Calculated properties

r2SCAN run on Al SIA migration along the Σ5(210)[001] STGB in NiAl (CsCl prototype) (remark: not checked against measurements; a path might leave an antisite behind; may depend on the cell's width; the defect's lowest form includes an antisite, and might come apart) finished: lowest activation energy for migration along the boundary minus that in the bulk = 0.54 eV, migration barrier in the easiest direction minus the bulk's, plus the segregation energy = -3.37 eV
optB88-vdW//PBE0-D3(BJ) run on gas-phase reaction CH3CH2I → C2H5 + I finished: reaction enthalpy at 298 K = 227.0 kJ mol⁻¹
PBEsol run on Sn_3 cluster on α-cristobalite SiO2(101) with 4.9 single silanols per nm², lowest-energy structure found, unreacted with the surface (remark: the same calculation in r2SCAN+rVV10 missed its lab check; may include a change of the surface itself) finished: binding energy per atom relative to isolated adatoms (positive = bound) = 1.42 eV, energy to remove one atom from the cluster as an isolated adatom = 2.47 eV
HSE06-D3(BJ)//r²SCAN+rVV10 with a ωB97M-V cluster correction run on Cl-covered Si(001)-2×1, reaction SiH3(g) + Cl* → SiH3Cl(g) (abstraction by a radical) at a surface Ge atom next to Si, 2.36 nm² cell (remark: not checked against measurements) finished: overall reaction energy, from separated reactants to separated products = -1.14 eV, E_rxn with the gaseous product still adsorbed, relative to the separated reactants = -1.46 eV, energy needed to release the adsorbed product into the gas phase = 0.31 eV
rev-vdW-DF2 run on Cl adatom on Rh(111) already carrying 6.0 N atoms/nm², 1.01 nm² of surface per periodic cell (remark: the layer has a lower arrangement that the search missed) finished: Bader charge on the adsorbate (net) = -0.34 e, adsorption-induced work function change = -0.04 eV, maximum harmonic vibrational wavenumber of the adsorbate = 239 cm^-1
ωB97M-V//ωB97X-D3(BJ) run on gas-phase dissociation Al(CH2SiMe3)Cl2⁺ (rearranged) → AlCl2⁺ + CH2SiMe3 (remark: not checked against measurements) finished: dissociation energy at 0 K = 2.44 eV
r²SCAN + Boltzmann transport with a constant mean free path run on LaB2C2 (P4/mbm), r2SCAN structure (remark: not checked against measurements) finished: three-axis-averaged transverse orbital Δρ/ρ(0) at Bℓ = 100 T nm (ℓ the mean free path) = 0.41 %, three-axis-averaged transverse orbital Δρ/ρ(0) at Bℓ = 1000 T nm (ℓ the mean free path) = 13 %, longitudinal Lorentz-force magnetoresistance Δρ/ρ0 (three-axis mean, B × mean free path = 100 T nm) = 0.089 %, longitudinal Lorentz-force magnetoresistance Δρ/ρ0 (three-axis mean, B × mean free path = 1000 T nm) = 3.3 %
r²SCAN+rVV10//rev-vdW-DF2 run on H-transfer step from adsorbed CH3CHC(C)O to the Ru(10-15) surface, CH3CHC(C)O* → CH2CHC(C)O* + H* (remark: the same calculation in rev-vdW-DF2 missed its lab check) finished: activation energy from the adsorbed reactant = 0.40 eV
HSE06 on r²SCAN geometries run on a-GaZnO (Ga:Zn = 1:5), O atom (neighbours Zn at 1.91 Å (which has 3 O), Zn at 1.98 Å (4 O), Zn at 1.99 Å (4 O), Zn at 2.05 Å (4 O); 2.8 Å from the defect) at an O vacancy (charge +1; the missing O was bonded to 1 Ga and 2 Zn; nearest metals Ga at 1.7 Å, Zn at 1.9 Å, Zn at 2.0 Å, Ga at 3.1 Å and Zn at 3.2 Å) (remark: not checked against measurements; a learned potential made the glass; this form is never the stable one in HSE06) finished: isotropic hyperfine interaction constant of the ¹⁷O nucleus = -31.7 MHz, smallest-magnitude principal value of the ¹⁷O hyperfine tensor = -20.8 MHz, intermediate-magnitude ¹⁷O A-tensor principal component = -21.0 MHz, ¹⁷O HFC tensor principal value of greatest magnitude = -53.2 MHz
r²SCAN+rVV10 run on mono-F-terminated Si(100)-(2×1) (one F bonded to each dimer atom), etch step (*Si)2(*SiF)SiF → the surface without it + SiF2(g) (SiF2 leaving, with its neighbour's F), simulation cell with a 1.18 nm² cross-section parallel to the surface (remark: this method missed its lab check on desorption; for the first to leave a perfect terrace; other bonds change too) finished: ΔE_rxn including desorption of the products = 4.92 eV
DD-r²SCAN run on wurtzite GaN, W interstitial defect (W_i), μ_tot(q = +1) = 1 μB, μ_tot(q = 0) = 0 μB (remark: the same atoms are lower as another defect; such values missed their lab check) finished: lattice relaxation energy in charge state +1, starting from the relaxed structure of charge state 0 = 0.54 eV, Huang–Rhys factor S for relaxation in charge state +1 from the geometry of charge state 0 = 17, effective phonon energy at charge +1, +1/0 configuration coordinate = 25 meV, lattice relaxation energy in charge state 0, starting from the relaxed structure of charge state +1 = 0.55 eV, Huang–Rhys factor S for relaxation in charge state 0 from the geometry of charge state +1 = 18, effective phonon energy at charge 0, +1/0 configuration coordinate = 25 meV
r2SCAN run on amorphous In-Ga-Zn oxide (In:Ga:Zn = 2:1:1), O atom (bonded to 3 In and 1 Zn; 3.62 Å from the defect) at interstitial H (charge -1; as H on metal; nearest metals Ga at 1.6 Å, Zn at 2.4 Å, In at 2.7 Å, In at 3.3 Å and In at 3.3 Å) (remark: such values missed their lab check; a learned potential made the glass; usually not the lowest form at this charge) finished: ¹⁷O C_Q = -3.01 MHz, quadrupolar asymmetry parameter ηQ = 0.47